| crystal | space group | system | functional | remark | result |
|---|---|---|---|---|---|
| freestanding (-201)-oriented film of θ-phase Al2O3 (C2/m, 4 cation layers thick) | - | Miller indices referred to a 11.8 × 2.9 × 5.6 Å cell, clean surface | r2SCAN+rVV10 | not checked against measurements | γ_surf (mean of both faces) 1.67 J/m² |
| TiAlN2 | I41/amd, no. 141 | vacancy-mediated migration of gallium, atomically ordered alloy, impurity substituting for nitrogen and paired with a vacant nitrogen site | optB86b-vdW on r2SCAN geometries | not checked against measurements; activation energies built on it missed their lab check | 3D migration barrier 3.54 eV; maximum saddle-point energy of the dopant-moving jumps, with the lowest dopant–vacancy pair as zero 0.90 eV |
| amorphous In-Ga-Zn oxide (In:Ga:Zn = 2:1:3) | - | O atom (bonded to 1 In, 2 Ga and 1 Zn; 3.99 Å from the defect) at interstitial H (charge +1; as a hydroxyl; nearest metals Zn at 2.4 Å, In at 2.5 Å, Zn at 2.7 Å, In at 2.7 Å and Ga at 3.0 Å) | LAK on r2SCAN geometries | such values missed their lab check; a learned potential made the glass; includes a lasting rearrangement of the glass | ¹⁷O quadrupole coupling C_Q (eQV_zz/h) 2.80 MHz |
| a-InGaZnO (In:Ga:Zn = 1:3:2) | - | Ga atom (bonded to 5 O; to 4 O without the defect; 3.44 Å from the defect) at an O vacancy holding one H (charge +1; as H on metal; the missing O was bonded to 3 Ga; nearest metals Ga at 1.8 Å, Ga at 1.8 Å, Ga at 3.3 Å, Ga at 3.4 Å and Ga at 3.4 Å) | LAK on r2SCAN geometries | such values missed their lab check; a learned potential made the glass | nuclear quadrupole coupling constant C_Q of ⁷¹Ga -22.9 MHz |
| HfS2, P-3m1 phase, with 11.1% of Hf replaced by Ta (1.7 × 10^21 cm^-3) | - | layered bulk, periodic dopants (q = 0), undoped r2SCAN+rVV10 cell, w/o SOC | r2SCAN on r2SCAN+rVV10 geometries | not checked against measurements; one dopant per cell can't show mixed charge states | ratio of free-electron concentration to dopant concentration 1 |
| bare CoSi2(111), ending in a Si-Co-Si trilayer | - | P atom (bonded to 3 Si and Co of the surface) of reacted PCl3 (split into P (on Co and Si), 2 × Cl (on Si) and Cl (on Co and Si)), coverage 0.91 per nm² | r2SCAN ΔSCF on r2SCAN+rVV10 geometries | its lab check passed, but had no case like this; other products may be lower | P 2p3/2 core-level binding energy (CLBE, Fermi-level reference, aligned to one measured peak) 129.24 eV |
| baddeleyite-type HfO2 | - | tin–oxygen complex (Sn_Hf–O_i), charge -1, spin 1/2, about C1 symmetry, nucleus: O with 3 Hf at 2.04 to 2.10 Å, 4.45 Å from the atom with the most spin | HSE06 | this charge is never the stable one | ¹⁷O principal hyperfine coupling constant (smallest in magnitude) -1.87 MHz; ¹⁷O HFC principal value A_ii (second largest in magnitude) -2.02 MHz; ¹⁷O HFC principal value A_ii (greatest in magnitude) -10.8 MHz; core-polarization contribution to the ¹⁷O isotropic hyperfine coupling constant 2.30 MHz |
| (-111) face of β-ZrF4 | - | ligand transfer F* + AlCl2(CH3) → Cl* + AlFCl(CH3), which hands Cl to a top Zr atom (originally bonded to 6 F), 1.80 nm² surface cell | transition-state theory on rev-vdW-DF2//r2SCAN+rVV10 | r2SCAN+rVV10 missed its lab check on barriers; a higher saddle may lie on the way; the products lie above the transition state | log10 of the rate per vacant site in s⁻¹ for barrier crossing from the gas phase, 1 Torr and 350 °C 4.1; log10(k/s⁻¹) from the adsorbed state at 150 °C 6.1; log10(k/s⁻¹) from the adsorbed state at 250 °C 7.4; log10(k/s⁻¹) from the adsorbed state at 350 °C 8.3 |